Relaxed structures from a DFT study of the etch step Br2(g) → 2 Br (each on 1 Ga) (Br2 breaking its Br-Br bond) on bare GaSb(110)

They can include metastable forms, forms that only their symmetry keeps from distorting, and reference structures, such as a clean host or a free molecule. Many lattices were held, and may come from another functional. Learned potentials proposed many of the starting structures, and made any amorphous part.

A slab (2 Br, 30 Ga and 30 Sb atoms), relaxed in r2SCAN+rVV10 with the first 24 atoms held:
62
Lattice="12.9496 0 0 0 12.209 0 0 0 25" pbc="T T F"
Sb 2.157 4.775 6.002
Sb 6.475 4.777 6
Sb 10.793 4.775 6.002
Sb 2.159 10.876 6
Sb 6.475 10.875 6.001
Sb 10.791 10.876 6
Ga 0 3.484 6.759
Ga 4.317 3.487 6.758
Ga 8.633 3.487 6.758
Ga 0 9.585 6.756
Ga 4.316 9.586 6.758
Ga 8.633 9.586 6.758
Sb 0 1.48 8.437
Sb 4.318 1.482 8.436
Sb 8.632 1.482 8.436
Ga 2.156 6.043 8.356
Ga 6.475 6.041 8.355
Ga 10.794 6.043 8.356
Sb 0 7.59 8.443
Sb 4.316 7.584 8.438
Sb 8.634 7.584 8.438
Ga 2.16 12.147 8.351
Ga 6.475 12.145 8.352
Ga 10.789 12.147 8.351
Sb 6.475 4.547 10.53
Ga 0 2.999 10.612
Ga 4.306 3.028 10.589
Ga 8.644 3.027 10.589
Sb 2.152 4.563 10.583
Sb 10.798 4.562 10.582
Ga 0.001 9.132 10.603
Ga 4.315 9.124 10.61
Ga 8.637 9.124 10.61
Sb 2.162 10.692 10.6
Sb 6.476 10.686 10.607
Sb 10.79 10.693 10.601
Sb 4.334 1.509 12.738
Sb 8.614 1.513 12.741
Ga 6.475 6.04 12.738
Sb 0.001 7.528 12.713
Sb 0.001 1.481 12.789
Ga 2.158 5.973 12.841
Ga 10.793 5.973 12.839
Sb 4.296 7.555 12.761
Sb 8.654 7.555 12.76
Ga 2.168 12.14 12.86
Ga 6.475 12.147 12.868
Ga 10.783 12.142 12.861
Ga 0.001 9.548 14.359
Ga 4.32 9.591 14.423
Ga 8.631 9.591 14.422
Ga 0.006 3.485 14.499
Sb 6.48 4.194 14.601
Ga 4.106 3.061 14.932
Ga 8.856 3.065 14.937
Sb 2.148 4.796 15.215
Sb 10.814 4.798 15.214
Sb 2.136 10.842 15.188
Sb 10.814 10.842 15.188
Sb 6.475 10.872 15.216
Br 4.213 1.583 16.746
Br 8.744 1.586 16.75

A slab (2 Br, 30 Ga and 30 Sb atoms), relaxed in r2SCAN+rVV10 with the first 24 atoms held:
62
Lattice="12.9496 0 0 0 12.209 0 0 0 25" pbc="T T F"
Sb 2.157 4.775 6.002
Sb 6.475 4.777 6
Sb 10.793 4.775 6.002
Sb 2.159 10.876 6
Sb 6.475 10.875 6.001
Sb 10.791 10.876 6
Ga 0 3.484 6.759
Ga 4.317 3.487 6.758
Ga 8.633 3.487 6.758
Ga 0 9.585 6.756
Ga 4.316 9.586 6.758
Ga 8.633 9.586 6.758
Sb 0 1.48 8.437
Sb 4.318 1.482 8.436
Sb 8.632 1.482 8.436
Ga 2.156 6.043 8.356
Ga 6.475 6.041 8.355
Ga 10.794 6.043 8.356
Sb 0 7.59 8.443
Sb 4.316 7.584 8.438
Sb 8.634 7.584 8.438
Ga 2.16 12.147 8.351
Ga 6.475 12.145 8.352
Ga 10.789 12.147 8.351
Sb 6.475 4.555 10.537
Ga 0 3 10.611
Ga 4.309 3.028 10.588
Ga 8.641 3.028 10.588
Sb 2.152 4.564 10.582
Sb 10.797 4.564 10.582
Ga 0 9.13 10.603
Ga 4.313 9.121 10.611
Ga 8.635 9.121 10.611
Sb 2.16 10.69 10.598
Sb 6.474 10.684 10.606
Sb 10.789 10.689 10.597
Sb 4.332 1.512 12.738
Sb 8.619 1.51 12.736
Ga 6.473 6.04 12.747
Sb 12.948 7.527 12.713
Sb 0 1.478 12.783
Ga 2.157 5.972 12.843
Ga 10.79 5.972 12.843
Sb 4.295 7.557 12.763
Sb 8.652 7.558 12.763
Ga 2.171 12.141 12.851
Ga 6.474 12.149 12.865
Ga 10.779 12.141 12.85
Ga 0 9.549 14.356
Ga 4.314 9.595 14.421
Ga 8.635 9.596 14.422
Ga 12.946 3.482 14.495
Sb 6.471 4.236 14.65
Ga 4.104 3.059 14.924
Ga 8.835 3.058 14.92
Sb 2.141 4.787 15.21
Sb 10.8 4.785 15.21
Sb 2.133 10.849 15.183
Sb 10.817 10.849 15.183
Sb 6.474 10.873 15.21
Br 4.215 1.575 16.734
Br 8.73 1.576 16.733

A slab (2 Br, 30 Ga and 30 Sb atoms), relaxed in r2SCAN+rVV10 with the first 24 atoms held:
62
Lattice="12.9496 0 0 0 12.209 0 0 0 25" pbc="T T F"
Sb 2.157 4.775 6.002
Sb 6.475 4.777 6
Sb 10.793 4.775 6.002
Sb 2.159 10.876 6
Sb 6.475 10.875 6.001
Sb 10.791 10.876 6
Ga 0 3.484 6.759
Ga 4.317 3.487 6.758
Ga 8.633 3.487 6.758
Ga 0 9.585 6.756
Ga 4.316 9.586 6.758
Ga 8.633 9.586 6.758
Sb 0 1.48 8.437
Sb 4.318 1.482 8.436
Sb 8.632 1.482 8.436
Ga 2.156 6.043 8.356
Ga 6.475 6.041 8.355
Ga 10.794 6.043 8.356
Sb 0 7.59 8.443
Sb 4.316 7.584 8.438
Sb 8.634 7.584 8.438
Ga 2.16 12.147 8.351
Ga 6.475 12.145 8.352
Ga 10.789 12.147 8.351
Sb 2.16 10.666 10.545
Ga 4.316 3.003 10.625
Ga 8.616 2.999 10.611
Ga 12.946 3.029 10.601
Sb 10.769 4.549 10.577
Sb 2.164 4.572 10.599
Sb 6.469 4.563 10.576
Ga 4.332 9.151 10.575
Ga 8.64 9.156 10.579
Ga 12.933 9.15 10.579
Sb 6.481 10.701 10.61
Sb 10.79 10.706 10.6
Ga 2.186 0.047 12.66
Sb 4.311 7.547 12.696
Sb 12.937 7.489 12.655
Sb 8.632 7.589 12.706
Sb 8.608 1.498 12.812
Sb 12.937 1.508 12.786
Sb 4.327 1.573 12.844
Ga 6.502 6.014 12.806
Ga 10.753 5.99 12.815
Ga 10.777 12.166 12.844
Ga 2.167 5.952 12.903
Ga 6.425 12.17 12.853
Ga 12.629 9.403 14.361
Ga 4.58 9.461 14.449
Ga 8.604 9.555 14.424
Ga 0.064 3.504 14.505
Ga 8.62 3.539 14.494
Sb 2.09 10.487 14.675
Ga 4.396 3.254 14.93
Sb 10.821 4.794 15.198
Sb 6.486 4.879 15.17
Sb 10.724 10.902 15.239
Sb 2.216 4.771 15.268
Sb 6.527 10.939 15.274
Br 1.67 12.122 16.551
Br 4.769 1.899 16.843
